DFT results

In experiments on NbS3 (type II, P21/m), the band gap is 0.38 eV (Peierls gap 2Δ of the charge-density-wave state). hybrid DFT (HSE06) predicts that niobium trisulfide-I has a calculated lowest direct bandgap of 1.40 eV.

DFT (r2SCAN) gives In2AlN3 in P63mc (no spin) a ρ_calc of 5.98 g/cm3 and a cohesive energy (E_coh) of 4.29 eV/atom.

DFT (r2SCAN) predicts that AlFe₂Sm in Pmma has an atomic volume of 17.9 Å³/atom.

r2SCAN+D4 predicts that C₆F₈ in P2₁/c has a shear modulus μ of 4 GPa and an E-modulus of 11 GPa.